DFT results

Crystal & System & Theory & Remark & Infrared intensity lost (per cell, as that of one line of the same height) [km/mol] \\
\hline
α-cristobalite SiO$_{2}$(101) slab bearing 4.9 single silanols (≡Si-OH) per square nanometer of surface & loss peak (mostly the Si-O stretch of O bonded to Hf and Si) in the infrared difference spectrum (after less before, reacting groups only, field normal to the surface, 20 cm-1 line width) of the step O-Hf(NEtMe)(OH)2* + H2O → O-Hf(OH)3* + HNEtMe (earlier: Hf(NEtMe)4 binds at O-H and loses NEtMe as HNEtMe, then H2O replaces the grafted group's NEtMe with OH, releasing HNEtMe (twice)), cell area 1.6 nm² & r2SCAN+rVV10 & not checked against measurements; the product may have lower forms & 140 \\